DFT results

Crystal  Space group  Method  Root-mean-square displacement of Ni along one axis at 0 K [Å]  Root-mean-square displacement of O along one axis at 0 K [Å]  Root-mean-square displacement of F along one axis at 0 K [Å]
Ni(O2)F  C2221  r2SCAN+U  0.044  0.058  0.059